Simulation summary

Q: What does DFT-r2SCAN give for tetragonal Ca2Ir3RuSi4 in P-4m2?
A: The N(E_F) with SOC is 0.41 per eV per atom and the cohesive energy per atom with spin-orbit coupling (SOC) is 5.71 eV atom⁻¹.

Task: estimate the DFT-r2SCAN result for orthorhombic CaGe2Ir in Cmcm.
Answer: N(E_F) with SOC 0.43 per eV per atom

Task: estimate the DFT-r2SCAN result for AgAu4Bi in P6/mmm.
Answer: N(E_F) with SOC 0.36 per eV per atom

Task: estimate the DFT-r2SCAN result for Mg3TiTa3N8 in R-3m.
Answer: N(E_F) with SOC 0.17 per eV per atom and cohesive energy per atom with spin-orbit coupling (SOC) 6.01 eV atom⁻¹

Q: What does DFT-r2SCAN give for orthorhombic CuNi6Pt5 in Immm?
A: The N(E_F) with SOC is 1.16 per eV per atom and the cohesive energy per atom with spin-orbit coupling (SOC) is 4.85 eV atom⁻¹.

Task: estimate the DFT-r2SCAN result for cubic AlS8Ta4 in F-43m.
Answer: N(E_F) with SOC 0.48 per eV per atom and cohesive energy per atom with spin-orbit coupling (SOC) 5.61 eV atom⁻¹

Task: estimate the DFT-r2SCAN result for Ca3Au3In in Pnma.
Answer: N(E_F) with SOC 0.43 per eV per atom

Q: What does DFT-r2SCAN give for hexagonal HfMoNi6 in P-6m2?
A: The N(E_F) with SOC is 0.62 per eV per atom.

Q: What does r2SCAN+rVV10 give for tetragonal Bi4Hf5 in I4/m?
A: The N(E_F) with SOC is 0.83 per eV per atom.

Task: estimate the DFT-r2SCAN result for tetragonal Ga3La2Pt4Si in P-4m2.
Answer: N(E_F) with SOC 0.54 per eV per atom

Q: What does r2SCAN+rVV10 give for monoclinic AsLa4N2Sb2 in C2/m?
A: The N(E_F) with SOC is 0.32 per eV per atom.

Q: What does DFT-r2SCAN give for tetragonal AlAu4Ti3 in I4/mmm?
A: The N(E_F) with SOC is 0.44 per eV per atom.